Calculated properties

* CaTiSiO5 (C2/c): DFT-r2SCAN static permittivity 74; vs experiment: CaTiSiO5 (titanite, P21/c): static permittivity 45
* RbAsSe2 (Cc): r2SCAN+rVV10 change of the mean refractive index with pressure 81.86 10⁻³ per GPa, largest acousto-optic figure of merit for longitudinal sound 250.3 10⁻¹⁵ s³/kg, largest Brillouin figure n⁷p²/ρv 3144.8 10⁻⁹ m² s/kg
* triclinic Ti2Mo3Si3 (No. 1): r2SCAN+rVV10 density 6.78 g/cm³, cohesive energy 5.93 eV/atom, states at Fermi level 0.589 per eV per atom
* RbZnAs (P63/mmc): r2SCAN+rVV10 net moment 0.0 μB/atom
* CsLi2BAs2 (I4/mmm): r2SCAN+rVV10 net moment 0.0 μB/atom
* rhombohedral ZnThN2 (No. 166): DFT-HSE06 calculated band gap 3.1 eV
* orthorhombic KPt2 (No. 51), wavelength: 633, thickness: 10: DFT-PBEsol least plasma energy over polarisations 0.30 eV, ratio of the second-greatest to the greatest of the three principal plasma energies 0.98, reflectance at 633 nm 61 %, plasmonic quality −ε1/ε2 at 633 nm 1.47, lightness L* 81, redness a* 0.00
* orthorhombic LiSrAs (No. 62): a calculation of effective masses (r2SCAN on HSE06's structure, without spin-orbit coupling) hole mass in the lightest direction 0.29 mₑ, hole mass in the heaviest direction 0.99 mₑ, holes' distance to the next band at their edge 0.10 eV, electrons' least distance to the next band, among the states near their edge 0.39 eV, holes' least distance to the next band, among the states near their edge 0.03 eV, mean mass of the heavier carrier in r2SCAN 0.51 mₑ
* rhombohedral molybdenum difluoride dioxide (No. 146): DFT-r2SCAN electronic permittivity 2.78, lowest optical vibration at Γ 42 cm⁻¹, highest vibration at Γ, with the longitudinal shift 1031 cm⁻¹, mean frequency of the polar vibrations 322 cm⁻¹
* monoclinic B2P2O7F2 (No. 5), gap: G0W0: the Bethe-Salpeter equation (on r2SCAN's bands) binding energy of the lowest singlet exciton by the Bethe-Salpeter equation 1.260 eV, height of the first bright exciton above the lowest singlet 336 meV, separation of the lowest singlet from the first that isn't dark 0.000 meV, total oscillator strength of the first bright exciton 0.19 per nm³, best-polarised oscillator strength of the first bright exciton 0.6 per nm³, height of the lowest singlet exciton above the lowest triplet 181.3 meV
* CaH4As2O8 (P-1): the Bethe-Salpeter equation (on r2SCAN's bands) total oscillator strength of the first bright exciton 0.25 per nm³, height of the lowest singlet exciton above the lowest triplet 381.5 meV, best-polarised oscillator strength of the first bright exciton 0.7 per nm³, binding energy of the lowest singlet exciton by the Bethe-Salpeter equation 1.313 eV, height of the first bright exciton above the lowest singlet 127 meV, separation of the lowest singlet from the first that isn't dark 0.000 meV
* orthorhombic TaVH3 (No. 67), compare: mixture: PBE against the same mixture energy in PBE above the mixture of its competing phases 63 meV per atom